DFT results

Au on Nb's site in ferroelectric LiNbO3 [R3c] was studied in DFT-HSE06 (remark: this charge state isn't settled), where its shortest Au–O bond length, q = +1 equals 1.96 Å, its Au dopant offset from the lattice site at q = +1 equals 0.22 Å, its shortest Au–O bond length, q = 0 equals 1.97 Å, its Au dopant offset from the lattice site at q = 0 equals 0.17 Å, its shortest Au–O bond length, q = -2 equals 1.98 Å and its Au dopant offset from the lattice site at q = -2 equals 0.14 Å.